Computed values

| Crystal | Method | Theoretical Kane energy of the transition across the least direct gap [eV] |
|---|---|---|
| stannite CuZn2InSe4 | r2SCAN+rVV10 | 4.82 |